Calculated properties

monoclinic BaSrAl7Ga (Cm) | PBE | formation energy -0.3 eV atom⁻¹
trigonal InAlPSb (P3m1) | WC | density of states within about 0.2 eV of the Fermi energy 0.094 states/eV per atom
orthorhombic TiNbB2 (Amm2), substitutional Zr impurity at the Ti site (Zr_Ti), 1/7 substitution | PBEsol (remark: doubtful: it relaxed to a cell whose proportions differ from the given one's by over 8%) | substitution energy 0.7 eV
(11-20)-oriented trigonal InGa2Sb2Bi surface (P3m1), 8.9-Å-thick slab | PBEsol | EA 4.0 eV
rhombohedral SnCdTe2 (R-3m) | optB88-vdW | density of states within about 0.2 eV of the Fermi energy 0.271 states/eV per atom | average Fermi velocity 6.410 10⁵ m/s
(110)-oriented zinc-blende GaBi surface, 13.4-Å-thick slab | PBEsol | work function Φ 4.1 eV
A-type Lu2O3 (P-3m1) | r2SCAN | computed energy band gap 4.8 eV [experiment: Lu2O3 (Ia-3): band gap = 5.5 eV]
(11-20)-oriented rhombohedral CsGeBr3 surface, 16.0-Å-thick slab | revPBE | computed energy band gap 2.1 eV